Computed values

Crystal & Theory & Remark & Formation energy of the Ru vacancy [eV] & Formation energy of the Ru self-interstitial [eV] \\
\hline
diffusion of Ru atoms in bulk Ru & GGA-PBEsol & the same calculation in r2SCAN missed its lab check & 3.11 & 9.16 \\